DFT results

triclinic C5H11Cl3GaN (P-1)
functional: r2SCAN+rVV10
bulk over shear modulus: 2.39
longitudinal sound speed: 2.95 km/s
transverse sound speed: 1.53 km/s
mean sound speed: 1.71 km/s
Debye temperature: 225 K
minimum lattice thermal conductivity: 0.65 W/(m K)